{"compound": "rhombohedral Pt-Ag compound Pt₃Ag₂(0001)", "space_group": "R3̄m", "system": "11.7 Å film", "method": "EAM (force field)", "surface energy [J/m²]": 2.9}
{"compound": "fcc NpH₂(111)", "system": "5.9 Å film", "method": "PBEsol+SOC", "remark": "not the ground state; doubtful: differences from other cells or methods may come from unequal k-meshes, smearings or other settings", "surface energy [J/m²]": 1.1}
{"compound": "VTaC2", "space_group": "C2/m", "system": "(100) surface, 19.4 Å film", "method": "r2SCAN+SOC", "remark": "doubtful: it includes the strain energy of another functional's geometry", "surface energy [J/m²]": 1.5}
{"compound": "RhNi4", "space_group": "I4/mmm", "system": "(110) surface, 7.2 Å film", "method": "optPBE-vdW", "remark": "doubtful: it includes the strain energy of another functional's geometry", "surface energy [J/m²]": 2.2}
{"compound": "Ru4FeAl5", "space_group": "P4/mmm", "system": "(110) surface, 6.3 Å film", "method": "r²SCAN", "remark": "doubtful", "surface energy [J/m²]": 2.3}
{"compound": "tetragonal LaNbPO(100)", "space_group": "P4/nmm", "system": "10.0 Å film", "method": "SevenNet-l3i5 (machine-learned potential)", "surface energy [J/m²]": 1.1}
{"compound": "Na2TiTeO6", "space_group": "R-3", "system": "(11-20) surface, 10.8 Å film", "method": "HSE", "surface energy [J/m²]": 1.0}
{"compound": "monoclinic Ba-Ag-Sn compound Ba₂Ag₂Sn(010)", "space_group": "C2/c", "system": "12.6 Å film", "method": "r2SCAN+D3(BJ)", "remark": "doubtful: it includes the strain energy of another functional's geometry", "surface energy [J/m²]": 0.8}
{"compound": "Cd3ZnS2Te2", "space_group": "P3m1", "system": "(11-20) surface, 6.4 Å film", "method": "MACE-MPA-0+D3(BJ) (machine-learned potential)", "surface energy [J/m²]": 0.4}
{"compound": "orthorhombic titanium nickel silicide (Ti₂Ni₃Si₄)", "space_group": "Cmce", "system": "(110) surface, 7.0 Å film", "method": "PET-OMat-S (machine-learned potential)", "surface energy [J/m²]": 1.8}
{"compound": "monoclinic cobalt nickel telluride (CoNiTe₄)", "space_group": "C2/m", "system": "(010) surface, 7.7 Å film", "method": "r²SCAN", "remark": "doubtful: it includes the strain energy of another functional's geometry", "surface energy [J/m²]": 0.7}
{"compound": "tetragonal Y₂Sc₂Ge₂N(100)", "space_group": "I4/mmm", "system": "10.6 Å film", "method": "DFT-LDA", "remark": "doubtful: it includes the strain energy of another functional's geometry", "surface energy [J/m²]": 1.7}
{"compound": "tetragonal Mg-Ti-Mo compound MgTi₂Mo(110)", "space_group": "P4/mmm", "system": "9.1 Å film", "method": "optPBE-vdW", "surface energy [J/m²]": 1.8}
{"compound": "triclinic Pt-Cu-Al compound Pt₄Cu₅Al(001)", "space_group": "P1̄", "system": "11.5 Å film", "method": "BEEF-vdW", "remark": "doubtful: it includes the strain energy of another functional's geometry", "surface energy [J/m²]": 1.6}
{"compound": "monoclinic scandium hafnium zirconium nitride (ScHf₂Zr₃N₆)", "space_group": "C2/m", "system": "(010) surface, 4.8 Å film", "method": "r²SCAN", "surface energy [J/m²]": 3.2}
{"compound": "tetragonal magnesium tin nitride (MgSnN₂)", "space_group": "I4̄2d", "system": "(110) surface, 6.8 Å film", "method": "GGA-PBEsol", "surface energy [J/m²]": 1.7}
{"compound": "tetragonal Sc-Au compound ScAu₄(001)", "space_group": "I4/m", "system": "6.0 Å film", "method": "HSE03", "remark": "doubtful: it includes the strain energy of another functional's geometry", "surface energy [J/m²]": 1.4}
{"compound": "Ca4Rh2Zn3", "space_group": "C2/m", "system": "(100) surface, 14.5 Å film", "method": "GGA-PBEsol", "surface energy [J/m²]": 0.6}
{"compound": "monoclinic tin mercury selenide (Sn₅HgSe₆)", "space_group": "C2/m", "system": "(010) surface, 12.5 Å film", "method": "GGA-PBEsol", "surface energy [J/m²]": 0.3}
{"compound": "triclinic cesium lithium cadmium oxide (CsLiCdO₂)", "space_group": "P1̄", "system": "(010) surface, 22.5 Å film", "method": "r²SCAN", "surface energy [J/m²]": 0.6}
{"compound": "orthorhombic indium aluminum nitride (InAl₂N₃)", "space_group": "Imm2", "system": "(100) surface, 9.6 Å film", "method": "TM", "surface energy [J/m²]": 2.1}
{"compound": "trigonal Ga₃N₂P(112̄0)", "space_group": "P3m1", "system": "10.2 Å film", "method": "GGA-PBEsol", "surface energy [J/m²]": 0.7}
{"compound": "monoclinic Al₂NP(010)", "space_group": "Cm", "system": "6.9 Å film", "method": "HSE", "surface energy [J/m²]": 1.0}
{"compound": "Ti4SnC2P", "space_group": "P-6m2", "system": "(11-20) surface, 4.7 Å film", "method": "PET-OMat-S (machine-learned potential)", "surface energy [J/m²]": 2.1}